r²SCAN+rVV10 predicts that a-Ta–Zr–O (25.6 at.% Ta, 3.5 at.% Zr and 70.9 at.% O) (remark: a learned potential made the glass) has a density of 7.349 g/cm³, a Young's modulus of 95.204 GPa, a mean coordination of the cations of 5.718, a mean bond length of 1.977 Å and a formation energy of -3.083 eV/atom. r²SCAN+rVV10 gives a-Si–B–O (22.7 at.% Si, 12.8 at.% B and 64.5 at.% O) (remark: a learned potential made the glass) a harmonic heat capacity (100 K) of 0.287 J/(g K), a harmonic heat capacity (150 K) of 0.436 J/(g K), a harmonic heat capacity (200 K) of 0.565 J/(g K), a harmonic heat capacity (250 K) of 0.677 J/(g K), a harmonic heat capacity (300 K) of 0.774 J/(g K) and a harmonic heat capacity (400 K) of 0.928 J/(g K). r²SCAN+rVV10 predicts that a-Hf–Si–Al–O (16.5 at.% Hf, 12 at.% Si, 5.8 at.% Al and 65.7 at.% O) (remark: a learned potential made the glass) has a mean Born charge (Al) of 2.94 e, a mean Born charge (Hf) of 4.67 e, a mean Born charge (O) of -2.05 e and a mean Born charge (Si) of 3.45 e. hybrid DFT (HSE06) gives a-GaGeSbSe (atomic ratio Ga:Ge:Sb:Se = 6:32:13:49) (remark: a learned potential made the glass) a theoretical gap without tail states of 1.775 eV. r²SCAN+rVV10 gives a-Zn–Ge–Te–O (6.4 at.% Zn, 1.8 at.% Ge, 27.3 at.% Te and 64.5 at.% O) (remark: a learned potential made the glass; this method failed its lab check; its conductivities tend to be low) a Allen-Feldman thermal conductivity at 300 K of 0.498 W/(m K) and a thermal diffusivity at 300 K of 0.236 mm²/s. r²SCAN+rVV10 predicts that a-Sn–Si–O (26.3 at.% Sn, 7 at.% Si and 66.7 at.% O) (remark: a learned potential made the glass) has a Cahill-Pohl minimum thermal conductivity at 300 K of 0.96 W/(m K), a Cahill-Pohl minimum thermal conductivity at high temperature of 1.1 W/(m K), a longitudinal speed of sound of 5.17 km/s and a transverse speed of sound of 2.71 km/s. r²SCAN+rVV10 predicts that a-Si–Ca–Al–O–N (25 at.% Si, 16 at.% Ca, 2.2 at.% Al, 31.8 at.% O and 25 at.% N) (remark: a learned potential made the glass) has a density of 2.87 g/cm³. r²SCAN+rVV10 gives amorphous Al49Hf38Zr13 oxide (remark: a learned potential made the glass) a density of 6.340 g/cm³, a Young's modulus of 149.257 GPa, a mean coordination of the cations of 5.575, a mean bond length of 1.990 Å and a formation energy of -3.482 eV/atom. r²SCAN+rVV10 gives a-AsSbTeS (atomic ratio As:Sb:Te:S = 5:25:45:25) (remark: a learned potential made the glass; this method failed its lab check; its conductivities tend to be low) a Allen-Feldman thermal conductivity at 300 K of 0.153 W/(m K) and a thermal diffusivity at 300 K of 0.123 mm²/s. a learned potential predicts that a-GeSiSbTeSe (atomic ratio Ge:Si:Sb:Te:Se = 24:14:17:22.5:22.5) has a density of 4.730 g/cm³, a number density of 32.173 atoms/nm³ and a mean coordination of 3.043. DFT (r2SCAN) predicts that Li_i in a-HfSiO4 (mean over sites, Fermi level at the valence band's top, against bcc Li) (remark: the same calculation in HSE06 failed its lab check; a learned potential made the glass) has a formation energy (charge +1) of -4.69 eV and a formation energy (charge 0) of -0.50 eV. DFT (r2SCAN) gives FeMoB metallic glass (atomic ratio Fe:Mo:B = 59:13:28) (remark: a learned potential made the glass; this method failed its lab check) a vibrational thermal conductivity at 300 K of 0.81 W/(m K).